Calculated properties

1. cubic Hf3N4 in I-43d, -1.5% uniaxial strain along [110]: DFT (r2SCAN) ρ_calc 13.10 g/cc, mean distance to the closest neighbouring atom 2.182 Å, min. Hf–1NN distance 2.182 Å, maximum first-shell bond length around hafnium 2.485 Å, average lateral strain 0.429 %; vs measured: unstrained Hf3N4 (cubic (c-Hf3N4), I-43d): density 13.06 g/cm³
2. Li₂TaNbO₆ in Imm2, #44: DFT (r2SCAN) ρ_calc 5.145 g/cc, mean distance to the closest neighbouring atom 1.890 Å, lattice parameter along the a axis 5.516 Å, b-axis lattice constant 7.739 Å, lattice constant c 5.802 Å, average nearest-neighbor distance at the 12-coordinate Li site 2.744 Å